Calculated properties

We ran MS-B86bl on Au at the Pd position (AuPd) in Cu3 Pd2 [#12] (1 in 12) (remark: doubtful: it includes the strain energy of another functional's geometry) and found that its substitution energy is 0.02 eV.
When the (1 1 0) surface plane of Al4 Cu5 [#139] (16.7 Å film) is calculated with r²SCAN+rVV10, the specific surface energy is 1.71 J/m².
We ran HSE06 on CaCr2B6 [Immm] and found that its mean atomic volume is 9.0 Å^3/atom.
Experimentally, undoped BeS (F-43m) has a band gap of 5.5 eV. When Br at the S position (BrS) in zincblende BeS [#216] (12.5% Br) is calculated with HSE06, the calculated width of the largest electronic gap close to EF is 2.598 eV and the calculated highest occupied to lowest unoccupied eigenvalue gap is 0.000 eV.
When a (0001)-oriented film of Fe1 Mn3 (about 12 Å thick ({0001} on the underlying hexagonal axes), with Sn for the outermost Fe) is calculated with PBEsol, the mean NN distance is 2.368 Å, the geometric thickness (center to center of the outermost atoms) is 11.48 Å and the substituent–host NN distance in the slab is 2.639 Å.
When BeZn2S3 [Imm2] is calculated with HSE06, the calculated minimum direct band gap is 4.052 eV.
When Ge substituting for Al in K2H2AlOF5 [Cmcm] (1 in 4) is calculated with DD-PBE0, the calculated highest occupied to lowest unoccupied eigenvalue gap is 5.020 eV, the total spin moment per cell is 1 μB and the largest single-site spin moment (m_max) is 0.320 μB.
We ran PET-MAD-S 1.6 (machine-learned potential) on a neutral Sn vacancy (next to 3 S) in Sn2SSe [R3m] (28-atom cell, from the pure elements) (remark: doubtful: it includes the strain energy of another functional's geometry) and found that its E_form is 0.65 eV.